DFT results

Within r²SCAN with semicore states, an In atom (bonded to 5 O at 2.10 to 2.20 Å) in amorphous In-Ga-O with In:Ga = 1:5 (defect-free, quenched sample 4) (remark: such values missed their lab check, which had only other elements; a learned potential made the glass; the sign means little, as η is near 1) is found to have an indium-115 quadrupolar coupling C_Q of 163 MHz. Within HSE06 on r²SCAN geometries, an In atom (with a share of the trapped electrons; neighbours O at 2.13, 2.20, 2.20 and 2.52 Å; nearest metal In at 2.96 Å; 4.1 Å from the defect) at an O vacancy holding one H (charge -1; as H on metal; the missing O was bonded to 1 In, 1 Ga and 1 Zn; nearest metals Ga at 1.8 Å, Zn at 2.5 Å, In at 2.6 Å, Zn at 3.0 Å and In at 3.5 Å) in amorphous phase of In-Ga-Zn-O with 4:2:3 cation stoichiometry (remark: such values missed their lab check, which had only other elements; a learned potential made the glass; it may ionize in a larger cell; metals trap two of the electrons, and in HSE06 such forms are almost never as stable as charge +1) is found to have an indium-115 quadrupolar coupling C_Q of -226 MHz and a quadrupolar asymmetry parameter η_Q of 0.52. An In atom (bonded to 5 O; 2.60 Å from the defect) at an O vacancy holding two H (charge +2; as one H on metal and a hydroxyl; the missing O was bonded to 4 In; nearest metals In at 2.0 Å, In at 2.3 Å, In at 2.4 Å, In at 2.9 Å and In at 4.0 Å) in a-In₂O₃ was studied in r2SCAN meta-GGA (remark: such values missed their lab check, which had only other elements; a learned potential made the glass), where its indium-115 quadrupolar coupling C_Q equals -158 MHz and its quadrupolar asymmetry parameter η_Q equals 0.54. Within LAK on r²SCAN geometries, an In atom (bonded to 5 O at 2.04 to 2.29 Å) in amorphous In-Ga-O with In:Ga = 2:1 (defect-free, quenched sample 5) (remark: such values missed their lab check, which had only other elements; a learned potential made the glass) is found to have an indium-115 quadrupolar coupling C_Q of 240 MHz.